O vacancy with added F near the amorphous Al2O3/amorphous InGaZnO4 interface, 2.5 Å deep in a-InGaZnO4, measured from interface 2 by hybrid DFT (HSE06) (remark: one site in one model; not checked against measurements) => binding energy (positive if bound) relative to a free F atom (Fermi level at the CBM of amorphous InGaZnO4) 4.49 eV
W substituting for Ga together with added F near the amorphous SiO2/amorphous InGaZnO4 interface (structural model 2), 4.0 Å deep in a-InGaZnO4, measured from interface 1 by HISS (remark: one site in one model; includes a wider rearrangement of the stack; an unsure charge correction; not checked against measurements) => binding energy (positive if bound) relative to a free F atom (Fermi level at the VBM of amorphous InGaZnO4) 1.38 eV, binding energy (positive if bound) relative to a free F atom (Fermi level at mid-gap of amorphous InGaZnO4) 3.16 eV, binding energy (positive if bound) relative to a free F atom (Fermi level at the CBM of amorphous InGaZnO4) 4.93 eV